DFT results

Sb + Sb system (two neutral atoms in free space), zero of energy at infinitely separated atoms, lowest electronic state obtained / scalar-relativistic LDA (remark: not checked against measurements) / pair interaction energy at an interatomic distance of 2.4 Å -4.191 eV
an isolated pair of neutral F and Al atoms, lowest electronic state found, relative to the separate atoms / scalar-relativistic Hartree-Fock (remark: not checked against measurements) / pair interaction energy at an interatomic distance of 0.8 Å 79.01 eV / pair interaction energy at an interatomic distance of 0.9 Å 43.33 eV / pair interaction energy at an interatomic distance of 1 Å 21.88 eV / pair interaction energy at an interatomic distance of 1.1 Å 9.379 eV / pair interaction energy at an interatomic distance of 1.2 Å 2.230 eV / pair interaction energy at an interatomic distance of 1.3 Å -1.741 eV